Calculated properties

Cd2HgCl6 (space group C2/m), sheet, 1 layer by PBEsol+D3(BJ) (remark: doubtful: it includes the strain energy of another functional's geometry) -> ΔHf -1.0 eV per atom
2H-WTe2 by rev-vdW-DF2 -> cell parameter a 3.540 Å, cell length c 14.17 Å, crystallographic density Dx 9.481 g cm⁻³, mean nearest-neighbour distance 2.734 Å, mean layer spacing 7.085 Å [experiment: WTe2 (Pmn21): density 9.43 g/cm³]
Hf2AgSb3 (space group P-4m2), V_Ag^{0} center, supercell of 24 atoms by PBE (remark: doubtful: the average over energy may be far from the value at the Fermi level itself, and can even change the other way) -> electronic DOS in a window of about ±0.4 eV centered on the Fermi energy 0.474 states/eV per atom
A-type Y2O3 (space group P-3m1), Al substituting for Y, 1 in 18 by r2SCAN -> theoretical width of the largest electronic gap close to EF 4.750 eV, theoretical energy separation between the highest filled and lowest empty states 4.750 eV [experiment: undoped Y2O3 (Ia-3): band gap 5.7 eV]
NiTiSi2, film with its surfaces parallel to the (100) planes, around 8 Å in thickness, indices relative to the ordered structure's axes, outermost Ti exchanged for Hf by rSCAN -> electronic DOS in a window of about ±0.2 eV centered on the Fermi energy 0.363 states/eV per atom
zincblende CdTe, (110) surface, 13.8 Å thick by PBEsol -> mean nearest-neighbour distance 2.775 Å, distance between the top and bottom atomic planes of the slab 11.93 Å, min. internuclear distance 2.758 Å
2H-AlN, Ge_N center, doped at 1 in 24, biaxially strained by +2.4% in the (0001) plane by PBEsol -> total spin moment per cell 1 μB, largest on-site spin moment 0.157 μB
Ru8CuAl7 (space group I4/mmm) by r2SCAN -> electronic DOS in a window of about ±0.4 eV centered on the Fermi energy 0.777 states/eV per atom
PtTe (space group R-3m), V_Te^{0} center, biaxially strained by -1% in the (0001) plane, supercell of 28 atoms, tellurium-rich by PBEsol (remark: doubtful: it includes the strain energy of another functional's geometry) -> formation energy 2.4 eV
Zr8SiCN6 (space group C2/m) by PET-MAD-S 1.6 (machine-learned potential) -> V/N 13 Å3/atom
beta-Ge3N4, (0001) surface, 4.7 Å thick by PBE0@PBE -> theoretical lowest direct band-gap energy E_dir 2.109 eV
WGeSi (space group Cmcm), (001) surface, 9.2 Å film by PBE -> specific surface energy 1.9 J/m²